Calculated properties

| Compound | Space group | Theory | Remark | Energy of formation [eV per atom] |
|---|---|---|---|---|
| KIF2 | P63/mmc, hexagonal | vdW-DF3-opt1 | - | -2.10 |
| AlSiS3 | P-31m | rVV10 | - | -0.90 |
| CdZn3O4 | R3m | SevenNet-l3i5 (machine-learned potential) | - | -1.29 |
| MgCdZnO3 | P63mc, hexagonal | r²SCAN-L | doubtful: it includes the strain energy of another functional's geometry | -1.81 |
| Ag2CdGeSe2Te2 | Fmm2, orthorhombic | GGA-PBEsol | - | -0.17 |
| Ti2VNi | P4/mmm, tetragonal | GGA-PBEsol | - | -0.21 |
| GePdNi2Si2 | P4mm | HSE | - | -0.31 |
| AgAsN2 | I-42d, tetragonal | HSE | - | 0.57 |
| BaPdTe | P-6m2, hexagonal | AM05+SOC | - | -1.16 |
| VNi5 | P4/mmm | r²SCAN | - | -0.05 |
| Te4Sb3AsBr4 | Cm, monoclinic | rVV10 | - | -0.45 |
| Hf2TiS5Se | Cm | r²SCAN+rVV10 | - | -1.73 |
| MgSc2InN | P4/mmm, tetragonal | r²SCAN | - | -1.07 |
| Cs5AgCl4 | I4/mmm, tetragonal | GGA-PBEsol | - | -1.56 |
| Ag2CdSnTe4 | I-42m, tetragonal | PET-OMat-S (machine-learned potential) | - | -0.24 |
| CuGa5Te8 | P-42m, tetragonal | r²SCAN | - | -0.38 |
| Al3GaS4Te2 | Cm, monoclinic | r²SCAN | - | -0.97 |
| BaLa2HfO6 | R3, rhombohedral | SevenNet-0 (machine-learned potential) | - | -3.35 |
| AgCuAl | Cc, monoclinic | SG4 | doubtful: it includes the strain energy of another functional's geometry | -0.12 |
| Mg3Au2Ag | P4/mmm, tetragonal | AM05 | - | -0.46 |
| Ti2IClBr4 | Pm | rVV10 | - | -1.51 |
| ZrScAg8 | P4/m, tetragonal | optB88-vdW | - | -0.15 |
| ZrMoN2 | Amm2, orthorhombic | r²SCAN | - | -1.10 |
| YLuPAsO8 | I-4m2 | GGA-PBEsol | - | -2.76 |
| YZn2Ga | Amm2, orthorhombic | HSE | doubtful: it includes the strain energy of another functional's geometry | -0.49 |
| Ni2AuZn3 | P4/mmm, tetragonal | rSCAN | doubtful: it includes the strain energy of another functional's geometry | -0.23 |
| ScCdGaAl | Pmmm | r²SCAN+SOC | - | -0.40 |
| HfTiS2Se2 | P3m1, trigonal | rVV10 | - | -1.35 |
| MgSc2O | R3m, rhombohedral | GGA-PBEsol | - | -1.52 |
| LiSc2O3H | Immm, orthorhombic | MACE-MPA-0 (machine-learned potential) | - | -2.51 |
| ZrAgAl | P-6m2, hexagonal | BLYP | - | -0.30 |
| TiHgSe2 | R3m | PET-MAD-S 1.6 (machine-learned potential) | - | -0.96 |